Calculated properties

Au(SO2)(AsF6) [P21/c] by r2SCAN => E_f -1.65 eV atom⁻¹